PbSn0.75Ti0.25O3/SrHfO3 on CaHfO3(001) was studied in a dielectric-dependent hybrid with spin–orbit coupling (remark: this method failed a lab check: barrier for electrons), where its barrier height for electrons going from PbSn0.75Ti0.25O3 to SrHfO3 equals 1.793 eV.
the Au2Bi/6H-SiC(0001) contact was studied in r²SCAN with HSE06 band edges (remark: this method failed its lab check), where its E_c − E_F at the interface equals 1.16 eV and its E_F − E_v at the interface equals 1.75 eV.
Within r2SCAN, the NiBi2/ZnO(000-1) contact is found to have an interfacial energy of 1.08 J/m².
Within r²SCAN+rVV10, hexagonal Co(0001) on top of orthorhombic SrCO3(100) is found to have a shortest interatomic distance across the interface of 2.12 Å and a potential step due to the interface dipole of 1.43 eV.
Al(111) on Ta3N5(110) (pseudobrookite structure) was studied in r²SCAN+rVV10, where its metal–substrate distance equals 2.06 Å.
Within r²SCAN+rVV10, the Rh(001)–antifluorite-type Na2O(111) interface (remark: this method failed a lab check: a work of adhesion's change between two substrates) is found to have a separation work of 0.73 J/m², an effective work of adhesion min(W_sep, 2γ_metal) of 0.73 J/m² and a Young's contact angle of 140 deg.
the Pb(111)–SiC(10−10) (4H type) interface was studied in r²SCAN+rVV10 with HSE06 band edges, where its E_c − E_F at the interface equals 1.71 eV.
hexagonal Ru(0001) on top of hexagonal Cr2AlC(0001) was studied in r²SCAN+rVV10, where its ideal work of separation (W_sep) equals 5.62 J/m², its shortest interatomic distance across the interface equals 2.30 Å and its ΔΦ (Ru relative to Cr2AlC) equals 0.40 eV.